Calculated properties

Formula, Symmetry, Case, Theory, Remark, Result
the reaction Ru(PhEt)(chd)* + O* → Ru(PhEt)* + cyclo[CH(O)CH2CH2CHCHCH]* on Ru(10-11), -, "PhEt: ethylbenzene, chd: 1,3-cyclohexadiene", harmonic transition-state theory on RPBE//rev-vdW-DF2, "an adsorbed state has a lower form, perhaps behind a barrier; a lower path, on which other bonds change too, may exist; the path's real top is probably higher; only an estimate, as no saddle converged", "log10 of the site-normalized forward rate constant in s⁻¹ at unit coverages, 200 °C -39.1; log10 of the site-normalized forward rate constant in s⁻¹ at unit coverages, 300 °C -29.9; log10 of the site-normalized forward rate constant in s⁻¹ at unit coverages, 400 °C -23.4"
tetragonal SrTiO3, I4/mcm, "La on Sr's site next to a vacancy of Ti, charge -3", r2SCAN, -, average Bader charge of 3 O atoms 1.7 Å from the defect center -1.22 e; q_Bader(O) for one atom 3.1 Å from the defect center -1.33 e; average Bader charge of 2 O atoms 3.2 Å from the defect center (lower-valued of 2 types at that distance) -1.33 e; mean Bader charge on the 3 O atoms in the higher-valued of 2 groups at 3.2 Å from the defect centre -1.22 e; average Bader charge of 2 Ti atoms 3.3 Å from the defect center 2.25 e; q_Bader(O) for one atom 3.4 Å from the defect center -1.33 e